Calculated properties

Cs2S2O6 (#186) was studied in r²SCAN shifted to the HSE06 gap, where its refractive index at long wavelengths equals 1.60, its electronic permittivity equals 2.55, its refractive index at 589 nm equals 1.61, its birefringence at long wavelengths equals 0.005, its birefringence at 589 nm equals 0.001 and its Abbe number equals 58. When it is measured, the refractive index is 1.5438 (at 589 nm, along c).
C15H15MnN4O5 (P-1) was studied in HSE06, where its calculated band gap equals 4.7 eV.
Tl2CaPtO6 (P21/c) was studied in r2SCAN, where its calculated band gap equals 0.3 eV.
Within r²SCAN+U, the barium iron oxide Ba2Fe2O5 (#74) is found to have an elastic constant (C11) of 212 GPa, an elastic constant (C12) of 75.6 GPa, an elastic constant (C13) of 50.4 GPa, an elastic constant (C22) of 165 GPa, an elastic constant (C23) of 96.2 GPa and an elastic constant (C33) of 197 GPa.